Compound & Space group & Case & Theory & Remark & Result \\
\hline
Si$_2$C$_3$ & I$\bar{4}$m2 & +1.2% uniaxial deformation along [001] & CHGNet 0.3.0 (machine-learned potential) & - & energy relative to the unstrained structure 0.670 meV/atom; uniaxial tensile stress (negative in compression) 1.870 GPa \\
alpha-GaPO$_4$ & - & -0.5% uniaxial deformation along [11$\bar{2}$0] & DFT (PBE) & - & energy relative to the unstrained structure 0.112 meV/atom; uniaxial tensile stress (negative in compression) -0.265 GPa \\
GaAlNAs & P3m1 & shear strain of +3% between the [0001] and [1$\bar{1}$00] directions & PET-OMAD-S (machine-learned potential) & - & energy relative to the unstrained structure 1.665 meV/atom; σ$_{shear}$ 1.038 GPa \\
Nb2Cr2CN & P4mm & -4.5% uniaxial strain along [100], other dimensions held & PET-OMat-S (machine-learned potential) & - & energy relative to the unstrained structure 33.96 meV/atom; uniaxial tensile stress (negative in compression) -22.44 GPa \\
Ge$_7$Sn & P3m1 & ε$_{biax}$ = +2% in the (0001) plane & GFN1-xTB (tight binding) & - & energy relative to the unstrained structure 6.157 meV/atom; mean biaxial stress (tension positive) 2.082 GPa \\
21R-SiC & R3m & ε$_{biax}$ = +0.5% in the (11$\bar{2}$0) plane & PET-OMAD-S+D3(BJ) (machine-learned potential) & - & energy relative to the unstrained structure 0.844 meV/atom; mean biaxial stress (tension positive) 2.640 GPa \\
SiGe7 & Cm & +2% biaxial strain in the (010) plane & DFT (r2SCAN) & - & energy relative to the unstrained structure 9.326 meV/atom; mean biaxial stress (tension positive) 3.441 GPa \\
Cu$_2$InGaO$_4$ & P$\bar{3}$m1 & ε$_{biax}$ = +0.8% in the (10$\bar{1}$0) plane & HSE03 & doubtful: it includes the strain energy of another functional's geometry & energy relative to the unstrained structure 4.247 meV/atom \\
HfNCl & R-3m & +2.4% biaxial strain in the (0001) plane & PET-OMAD-S+D3(BJ) (machine-learned potential) & - & energy relative to the unstrained structure 15.36 meV/atom; mean biaxial stress (tension positive) 6.086 GPa \\
beta-NbNO & - & ε$_{biax}$ = +3% in the (001) plane & MACE-MPA-0 (machine-learned potential) & - & energy relative to the unstrained structure 22.61 meV/atom; mean biaxial stress (tension positive) 10.54 GPa \\
Ni$_2$PAs & C2/m & (100) in-plane biaxial strain of +2.4%, no out-of-plane cell relaxation & SevenNet-l3i5 (machine-learned potential) & - & energy relative to the unstrained structure 14.37 meV/atom; mean biaxial stress (tension positive) 6.730 GPa \\
HfZr$_2$TiO$_8$ & I$\bar{4}$2m & (110) in-plane biaxial strain of -3%, no out-of-plane cell relaxation & MACE-MPA-0 (machine-learned potential) & - & energy relative to the unstrained structure 24.16 meV/atom; mean biaxial stress (tension positive) -12.17 GPa \\
TaN & P63/mmc & -1.5% biaxial strain in the (11-20) plane & SevenNet-l3i5 (machine-learned potential) & - & energy relative to the unstrained structure 8.346 meV/atom; mean biaxial stress (tension positive) -8.158 GPa \\
rhombohedral BaTiO$_3$ & - & (0001) in-plane biaxial strain of +2%, no out-of-plane cell relaxation & rigid-ion Morse (force field) & doubtful & energy relative to the unstrained structure 12.43 meV/atom; mean biaxial stress (tension positive) 7.414 GPa \\
InGaP$_2$ & P3m1 & ε$_{biax}$ = +1.2% in the (0001) plane & DFT (PBEsol) & - & energy relative to the unstrained structure 3.006 meV/atom; mean biaxial stress (tension positive) 1.819 GPa \\
CdZn2Se3 & P3m1 & +1.5% uniaxial strain along [11-20], other dimensions held & Stillinger-Weber (force field) & - & energy relative to the unstrained structure 1.949 meV/atom; uniaxial tensile stress (negative in compression) 1.704 GPa \\
TiV$_2$NbSi$_8$ & Pmm2 & ε$_{biax}$ = -1% in the (001) plane & PET-OMat-S (machine-learned potential) & - & energy relative to the unstrained structure 2.892 meV/atom; mean biaxial stress (tension positive) -3.380 GPa \\
ScBi$_2$AlO$_6$ & R3 & (0001) in-plane biaxial strain of +3%, no out-of-plane cell relaxation & DFT (PBEsol) & - & energy relative to the unstrained structure 23.14 meV/atom; mean biaxial stress (tension positive) 9.711 GPa \\
cubic SrTiO$_3$ & - & ε$_{biax}$ = +1% in the (001) plane & DFT (PBE) & - & energy relative to the unstrained structure 2.785 meV/atom; mean biaxial stress (tension positive) 3.484 GPa \\
RuCo$_5$ & Amm2 & ε$_{biax}$ = -1.5% in the (100) plane & DFT (PBEsol) & doubtful & energy relative to the unstrained structure 8.730 meV/atom \\
GaAl$_2$PAs$_2$ & P3m1 & +0.5% uniaxial deformation along [0001] & SevenNet-l3i5 (machine-learned potential) & - & energy relative to the unstrained structure 0.194 meV/atom; uniaxial tensile stress (negative in compression) 0.555 GPa \\
InGaAl2O6 & R3 & +3% uniaxial strain along [11-20] & DFT (PBEsol) & - & energy relative to the unstrained structure 7.921 meV/atom; uniaxial tensile stress (negative in compression) 8.938 GPa \\
Cr$_2$CN & P$\bar{6}$m2 & ε$_{biax}$ = -1.2% in the (10$\bar{1}$0) plane & PET-OMat-S (machine-learned potential) & - & energy relative to the unstrained structure 5.849 meV/atom; mean biaxial stress (tension positive) -9.820 GPa \\
TiCoCu$_2$ & P4mm & ε$_{biax}$ = +1% in the (001) plane & DFT (LDA) & doubtful: it includes the strain energy of another functional's geometry & energy relative to the unstrained structure 6.856 meV/atom \\